Calculations on Al₂AsSb (space group R3m) with PET-OMat-S (machine-learned potential) yield a cell volume per atom of 27 Å³ per atom.
Calculations on Ca₃In₂O₆ (space group I4/mmm) with r2SCAN yield a cell volume per atom of 14 Å³ per atom.
With PBEsol, we obtain for In2NP (space group P3m1) a cell volume per atom of 20 Å³ per atom.
Calculations on PbZn3Se4 (space group P-43m) with HSE06 yield a cell volume per atom of 27 Å³ per atom.